DFT results

1. CaPtP in Pmc2₁, no. 26, (1 0 2) facet, Pt termination above CaPt: r2SCAN meta-GGA WF 3.74 eV
2. diamond-cubic germanium, interstitial Zn: r2SCAN with HSE06 band edges number of unpaired electrons in the +1 charge state 1, number of unpaired electrons in the 0 charge state 0.00
3. Ba₂Al₂S₅ in C2/c, no. 15, (1 1 0) facet, S termination above Ba, from the bulk band edges: r2SCAN+rVV10 electron affinity (EA) 1.96 eV
4. Sr₂Ni in C2/m, no. 12: r2SCAN+rVV10 cell volume per atom 35.1 A^3/atom
5. Nb₅Ge₃B in P6₃/mcm, no. 193: r2SCAN meta-GGA formation energy from the elements -0.63 eV atom⁻¹
6. AgCuAl₂O₄ in P6̄m2, no. 187, neutral Ag vacancy defect, Ag-rich: r2SCAN meta-GGA formation energy without structural relaxation 0.89 eV
7. ordered Ge₀.₀₆₂₅Si₀.₉₃₇₅ in P1̄, no. 2, (1 1 3) facet, GeSi₁₅ termination above GeSi₁₅: r2SCAN meta-GGA surface formation energy 1.53 J m⁻²
8. BiTiSbO₆ in P3̄1c, no. 163, (0001) facet, a half-occupied layer of Bi termination above 3 O: r2SCAN meta-GGA mean in-plane tensile surface stress -0.8 N/m
9. wurtzite GaN in P63mc, Mg on Ga's site next to Sc on Ga's site: HSE06 hybrid DFT pairing energy (Mg_Ga[0] + Sc_Ga[0] ⇌ (Mg_Ga-Sc_Ga)[0], positive = bound) 0.02 eV, pairing energy (Mg_Ga[−] + Sc_Ga[0] ⇌ (Mg_Ga-Sc_Ga)[−], positive = bound) 0.01 eV
10. La₃ZnN in R3̄c, no. 167, (101̄1) facet, a half-occupied layer of N termination above La: r2SCAN+rVV10 WF 3.04 eV
11. Sr13Si14O in C2/m, (001) surface, ending in half a plane of SrO over Si: r2SCAN meta-GGA surface formation energy 0.75 J m⁻²
12. Ba₂TiS₄ in P2₁/m, no. 11, Cr substituting for Ti: r2SCAN+rVV10 with HSE06 band edges number of unpaired electrons in the +2 charge state 0.00, number of unpaired electrons in the +1 charge state 1, number of unpaired electrons in the 0 charge state 2, number of unpaired electrons in the -1 charge state 3, number of unpaired electrons in the -2 charge state 4
13. cubic scandium fluoride, (1 0 0) facet, a half-occupied layer of F termination above ScF₂: r2SCAN meta-GGA occupied surface-state energy relative to the VBM 1.05 eV, mean in-plane tensile surface stress 0.4 N/m
14. Ba₃GeO in I4/mcm, no. 140, (1 0 1) facet, a half-occupied layer of BaGe termination above Ba, from the bulk band edges: HSE06 hybrid DFT E_vac − E_VBM 2.05 eV
15. Mn₂Ge in P6₃/mmc, no. 194, Ba in dilute solid solution: r2SCAN meta-GGA (remark: it replaces Mn; with a chemical potential of -0.09 eV for the replaced atom) solution energy relative to the elemental solute 3.28 eV
16. VS2 in C2/m: r2SCAN+rVV10 exfoliation energy (E_exf) 21.5 meV Å⁻², exfoliation energy E_exf 65 meV per atom, exfoliation energy E_exf referenced to a more stable stacking sequence 23.8 meV Å⁻², single-layer work function Φ 5.72 eV, monolayer total magnetic moment 1 μB per formula unit